Calculated properties

Calculations on interstitial Ta in wurtzite AlN (space group P63mc) (in the growth that favours it most, with chemical potentials relative to the elements of -0.18 eV for Ta) with r²SCAN with HSE06 band edges (remark: a lower state may be missing; not checked against measurements) yield a charge-state +2 formation energy (E$_F$ at the VB maximum) of 4.54 eV, a charge-state +1 formation energy (E$_F$ at the VB maximum) of 8.17 eV, a charge-state 0 formation energy (E$_F$ at the VB maximum) of 12.50 eV and a charge-state -1 formation energy (E$_F$ at the VB maximum) of 17.42 eV.
Calculations on $\mathrm{Ir_{Si}}$ in GeSi$_3$ (space group P$\bar{4}$m2, #115) (ordered alloy, 4-fold Si-coordinated 1c site, mean host bond length 2.36 Å, optimal growth conditions for incorporation on this site, μ(Ir) = -1.78 eV and μ(Si) = 0 eV with respect to the elements) with r²SCAN with HSE06 band edges (remark: the defect may not keep this charge in a larger cell; not checked against measurements) yield a charge-state -2 formation energy (E$_F$ at the VB maximum) of 4.50 eV.
With r²SCAN+rVV10 with HSE06 band edges, we obtain for $\mathrm{Cr_{B}}$ in h-BN (dopant-favourable growth limit, (Δμ_Cr, Δμ_B) = (-0.85, -1.77) eV with respect to the elements) (remark: not converged with the cell's size; an unsure finite-size correction; not checked against measurements) a charge-state +2 formation energy (E$_F$ at the VB maximum) of 1.81 eV.
Calculations on $\mathrm{K_{Hf}}$ in baddeleyite-type HfO$_2$ (dopant-favourable growth limit, (Δμ_K, Δμ_Hf) = (-2.19, -9.21) eV with respect to the elements) with r²SCAN with HSE06 band edges (remark: not checked against measurements) yield a charge-state -1 formation energy (E$_F$ at the VB maximum) of 7.51 eV, a charge-state -3 formation energy (E$_F$ at the VB maximum) of 10.50 eV and a defect formation energy at mid-gap of 1.98 eV.
With r²SCAN with HSE06 band edges, we obtain for $\mathrm{Si_{O}}$ in rutile GeO$_2$ (dopant-favourable growth limit, (Δμ_Si, Δμ_O) = (-3.61, -2.73) eV with respect to the elements) (remark: an unsure finite-size correction; not checked against measurements) a charge-state +4 formation energy (E$_F$ at the VB maximum) of -2.41 eV and a charge-state +3 formation energy (E$_F$ at the VB maximum) of 0.04 eV.
With r²SCAN with HSE06 band edges, we obtain for $\mathrm{Ru_{i}}$ in zinc-blende BP (space group F$\bar{4}$3m, #216) (dopant-favourable growth limit, μ_Ru − μ_Ru(elemental) = -0.66 eV) (remark: a lower state may be missing; not checked against measurements) a charge-state +1 formation energy (E$_F$ at the VB maximum) of 5.43 eV, a charge-state 0 formation energy (E$_F$ at the VB maximum) of 6.20 eV, a charge-state -1 formation energy (E$_F$ at the VB maximum) of 7.91 eV, a charge-state -2 formation energy (E$_F$ at the VB maximum) of 10.29 eV and a defect formation energy at mid-gap of 6.20 eV.
Calculations on N on O's site in ZnInGaO4 (space group R3m) (on the 3a site with 3 Ga neighbours at a mean 1.91 Å, in the growth that favours it most, with chemical potentials relative to the elements of -1.03 eV for N and -3.07 eV for O) with r²SCAN with HSE06 band edges (remark: not converged with the cell's size; not checked against measurements) yield a charge-state +1 formation energy (E$_F$ at the VB maximum) of 1.66 eV.
Calculations on In on As's site in monoclinic As2Se3 (space group P21/c) (on the 4e site with 3 Se neighbours at a mean 2.42 Å, in the growth that favours it most, with chemical potentials relative to the elements of -1.33 eV for In and 0 eV for As) with r²SCAN+rVV10 with HSE06 band edges (remark: not checked against measurements) yield a charge-state 0 formation energy (E$_F$ at the VB maximum) of 0.77 eV and a defect formation energy at mid-gap of 0.77 eV.
With r²SCAN with HSE06 band edges, we obtain for P on C's site in 4H-SiC (space group P63mc) (on the 2a site with 4 Si neighbours at a mean 1.89 Å, in the growth that favours it most, with chemical potentials relative to the elements of -0.11 eV for P and -0.34 eV for C) (remark: not converged with the cell's size; not checked against measurements) a charge-state +1 formation energy (E$_F$ at the VB maximum) of -0.03 eV and a defect formation energy at mid-gap of 1.54 eV.
With r²SCAN+rVV10 with HSE06 band edges, we obtain for Li on W's site in 2H-WS2 (space group P63/mmc) (in the growth that favours it most, with chemical potentials relative to the elements of -2.27 eV for Li and -2.74 eV for W) (remark: the defect may not keep this charge in a larger cell; an unsure finite-size correction; not checked against measurements) a charge-state -4 formation energy (E$_F$ at the VB maximum) of 8.41 eV.
Calculations on $\mathrm{W_{i}}$ in Al$_7$GaN$_8$ (space group Cm, #8) (atomically ordered alloy, each species in equilibrium with its pure elemental phase) with HSE06 (remark: a lower state may be missing; a hybrid suits this metal reservoir poorly; not checked against measurements) yield a charge-state 0 formation energy (E$_F$ at the VB maximum) of 11.37 eV and a charge-state -2 formation energy (E$_F$ at the VB maximum) of 21.55 eV.
Calculations on interstitial Fe in B-Ta2O5 (space group C2/c) (in the growth that favours it most, with chemical potentials relative to the elements of 0 eV for Fe) with r²SCAN with HSE06 band edges (remark: a lower state may be missing; an unsure finite-size correction; not checked against measurements) yield a charge-state +5 formation energy (E$_F$ at the VB maximum) of -10.57 eV.
Calculations on interstitial Cr in 2H-WSe2 (space group P63/mmc) (in the growth that favours it most, with chemical potentials relative to the elements of -0.73 eV for Cr) with r²SCAN+rVV10 with HSE06 band edges (remark: a lower state may be missing; not checked against measurements) yield a charge-state +2 formation energy (E$_F$ at the VB maximum) of 1.88 eV, a charge-state +1 formation energy (E$_F$ at the VB maximum) of 1.93 eV and a defect formation energy at mid-gap of 2.69 eV.
With r²SCAN with HSE06 band edges, we obtain for $\mathrm{Cl_{O}}$ in α-BeO (dopant-favourable growth limit, (Δμ_Cl, Δμ_O) = (-2.47, -5.95) eV with respect to the elements) (remark: not converged with the cell's size; not checked against measurements) a charge-state +1 formation energy (E$_F$ at the VB maximum) of -1.99 eV, a charge-state 0 formation energy (E$_F$ at the VB maximum) of 6.47 eV, a charge-state -1 formation energy (E$_F$ at the VB maximum) of 14.95 eV and a defect formation energy at mid-gap of 2.80 eV.
With HSE06, we obtain for $\mathrm{Al_{i}}$ in C-type Y$_2$O$_3$ (each chemical potential set to the energy per atom of the pure element) (remark: a lower state may be missing; not checked against measurements) a charge-state -1 formation energy (E$_F$ at the VB maximum) of 9.62 eV.
Calculations on $\mathrm{Ga_{Si}}$ in sinoite (Si$_2$ON$_2$) (dopant-favourable growth limit, (Δμ_Ga, Δμ_Si) = (-0.27, -1.69) eV with respect to the elements) with r²SCAN with HSE06 band edges (remark: an unsure finite-size correction; not checked against measurements) yield a charge-state -3 formation energy (E$_F$ at the VB maximum) of 16.68 eV.
With r²SCAN with HSE06 band edges + a polaron self-interaction correction, we obtain for $\mathrm{Si_{i}}$ in ceria (CeO$_2$) (space group Fm$\bar{3}$m, #225) (dopant-favourable growth limit, μ_Si − μ_Si(elemental) = -2.89 eV) (remark: a lower state may be missing; not checked against measurements) a charge-state +3 formation energy (E$_F$ at the VB maximum) of -4.07 eV.
Calculations on interstitial W in C (space group Fd-3m) (in the growth that favours it most, with chemical potentials relative to the elements of -0.46 eV for W) with r²SCAN with HSE06 band edges (remark: a lower state may be missing; an unsure finite-size correction; not checked against measurements) yield a charge-state +2 formation energy (E$_F$ at the VB maximum) of 19.99 eV.
With r²SCAN with HSE06 band edges + a polaron self-interaction correction, we obtain for $\mathrm{La_{Zr}}$ in ZrHfO$_4$ (space group P$\bar{1}$, #2) (ordered phase of the alloy, optimal growth conditions for incorporation, chemical potentials of -8.08 eV (La) and -9.04 eV (Zr) relative to their elemental references) (remark: not checked against measurements) a charge-state 0 formation energy (E$_F$ at the VB maximum) of 2.99 eV.
With r²SCAN+rVV10 with HSE06 band edges, we obtain for $\mathrm{As_{Sb}}$ in zinc-blende GaSb (dopant-favourable growth limit, (Δμ_As, Δμ_Sb) = (-0.46, 0) eV with respect to the elements) (remark: an unsure finite-size correction; the defect may not keep this charge in a larger cell; not checked against measurements) a charge-state -1 formation energy (E$_F$ at the VB maximum) of 1.71 eV.
Calculations on $\mathrm{K_{Ga}}$ in alpha-GaN (dopant-favourable growth limit, (Δμ_K, Δμ_Ga) = (-0.18, -0.27) eV with respect to the elements) with r²SCAN with HSE06 band edges + a polaron self-interaction correction (remark: not converged with the cell's size; not checked against measurements) yield a charge-state -1 formation energy (E$_F$ at the VB maximum) of 7.94 eV and a defect formation energy at mid-gap of 6.33 eV.
With r²SCAN with HSE06 band edges + a polaron self-interaction correction, we obtain for Zn on Sc's site in ScAl7N8 (space group Cm) (an ordered alloy, in the growth that favours it most, with chemical potentials relative to the elements of 0 eV for Zn and -3.33 eV for Sc) (remark: the host itself is unstable; the chemical potentials are unsure; not checked against measurements) a charge-state 0 formation energy (E$_F$ at the VB maximum) of 1.22 eV.
Calculations on $\mathrm{Cu_{i}}$ in 3R-MoS$_2$ (dopant-favourable growth limit, μ_Cu − μ_Cu(elemental) = 0 eV) with r²SCAN+rVV10 with HSE06 band edges (remark: a lower state may be missing; not checked against measurements) yield a charge-state +1 formation energy (E$_F$ at the VB maximum) of 0.20 eV, a charge-state -1 formation energy (E$_F$ at the VB maximum) of 3.12 eV and a defect formation energy at mid-gap of 0.91 eV.
With r²SCAN+rVV10 with HSE06 band edges, we obtain for interstitial Cr in In4AsP3 (space group P-43m) (an ordered alloy, in the growth that favours it most, with chemical potentials relative to the elements of -0.4 eV for Cr) (remark: a lower state may be missing; not checked against measurements) a charge-state +2 formation energy (E$_F$ at the VB maximum) of 0.78 eV, a charge-state +1 formation energy (E$_F$ at the VB maximum) of 0.89 eV and a defect formation energy at mid-gap of 1.47 eV.